the (110) Ti3Pt4Bi2Sb2 surface [I-42m] (Pt termination above Ti2Bi2) was studied in DFT (r2SCAN), where its electron work function equals 4.17 eV.